compound, case, method, Fermi-referenced Mo 3d5/2 XPS binding energy calibrated to a single measured peak [eV], ΔEB(Mo 3d5/2) relative to the substrate line [eV]
"Mo(110), with half a layer of O in threefold hollows (2×1)", "surface Mo atom (bonded to O and 10 Mo, and to O of the adsorbate; 1.1 Å below the adsorbate-free surface's top heavy atom) beside intact adsorbed H2O, coverage 0.89 per nm²", PBEsol ΔSCF on r2SCAN+rVV10 geometries, 228.12, 0.22